Calculated properties

PBE+D3(BJ) predicts that Al5Ga3S3Se3Te2 (space group P3m1) has a m_h* (harmonic average over directions) of 0.319 m_e and a mixing enthalpy with respect to P3m1 Ga8Te2Se3S3 and P3m1 Al8Te2Se3S3 of 13.52 meV per atom. r²SCAN+rVV10 gives an atomically thin sheet of MoS4W (space group Pmmn) (2 monolayers) a m_h* (harmonic average over directions) of 0.991 m_e. DFT-PBE gives AlGaInN3 (space group P3m1) (remark: doubtful) a m_h* (harmonic average over directions) of 0.356 m_e. DFT-PBE gives H4K2Na2S3Se (space group Cm) a m_h* (harmonic average over directions) of 0.978 m_e and a mixing enthalpy with respect to Pm KNaH2S2 and Pm KNaH2Se2 of 0.347 meV per atom.